Simulation summary

| crystal | symmetry | theory | result |
|---|---|---|---|
| MgAgZn2 | I-4m2 | r²SCAN | plasma frequency ω_p 7.69 eV; rms band velocity at the Fermi level 12.8 ×10⁵ m/s; product of electrical resistivity ρ and carrier mean free path λ 11.0 ×10⁻¹⁶ Ω m²; lowest plasma frequency ω_p 7.46 eV; Drude plasma energy (maximum over directions) 7.80 eV; product of bulk resistivity and mean free path (ρ_0λ) along the optimal axis 10.8 ×10⁻¹⁶ Ω m² |
| tetragonal HfTi2Ta | P4/mmm, No. 123 | r²SCAN | V_zz(Hf) -9.37 ×10²¹ V/m²; EFG asymmetry (Hf) 0.00; Hf quadrupolar coupling constant C_Q (absolute value) 763 MHz; highest NQR transition frequency for Hf 164 MHz; V_zz(Ti) 0.70 ×10²¹ V/m²; EFG asymmetry (Ti) 0.00 |
| Rb6SbO5Cl | F-43m | HSE | calculated electronic band gap 2.43 eV |
| tetragonal CaMgS2 | P4/mmm, No. 123 | r²SCAN | bulk modulus K 68 GPa |
| triclinic C11H13N2O2PS | P-1, No. 2 | r2SCAN+rVV10 | occupation n_2p per O atom 4.6; occupied O 2p band center relative to the valence band maximum -3.97 eV; occupation n_2p per N atom 3.7; occupied N 2p band center relative to the valence band maximum -5.40 eV; occupation n_3p per S atom 4.6; occupied S 3p band center relative to the valence band maximum -1.42 eV |
| monoclinic C7H3NO5W | P2_1/c, No. 14 | r2SCAN+rVV10 | formation energy relative to the convex hull 441 meV per atom; crystal binding energy relative to isolated atoms 5.68 eV/atom; density 2.62 g/cm³; ΔE_f with SOC -0.470 eV/atom |
| CmCl5 | P-1 | HSE | calculated electronic band gap 4.41 eV |
| monoclinic MnAsS | P2_1/c, No. 14 | r²SCAN | plasma frequency ω_p 1.76 eV; rms band velocity at the Fermi level 2.65 ×10⁵ m/s; product of electrical resistivity ρ and carrier mean free path λ 45.0 ×10⁻¹⁶ Ω m²; lowest plasma frequency ω_p 1.24 eV; Drude plasma energy (maximum over directions) 2.11 eV; product of bulk resistivity and mean free path (ρ_0λ) along the optimal axis 30.3 ×10⁻¹⁶ Ω m² |
| ScIn3S6 | R3 | r²SCAN | bulk/shear modulus ratio 2.85; compressional wave velocity 5.32 km s⁻¹; speed of sound (transverse waves) 2.60 km s⁻¹; mean sound velocity v_m 2.92 km s⁻¹; Debye characteristic temperature 310 K; minimal lattice thermal conductivity (k_min) 0.74 W m-1 K-1 |
| monoclinic Pd3PtZn | C2/c, No. 15 | r²SCAN | optical dielectric constant (real part, 633 nm) -12; ε_2 at 633 nm 23 |
| cubic BaSrBiInO6 | F-43m, No. 216 | HSE | calculated minimum vertical gap between the valence and conduction bands 1.09 eV; bandgap calculated with spin–orbit coupling (SOC) 1.10 eV; calculated minimum vertical band gap in the presence of SOC 1.10 eV |
| orthorhombic Ca2Zn3Al5 | Ibam, No. 72 | r²SCAN | volume-normalized absorption cross section of a small nanosphere in water (400–700 nm) 11 μm²/μm³; volume-normalized absorption cross section of a small nanosphere in water (700–1350 nm) 5.4 μm²/μm³ |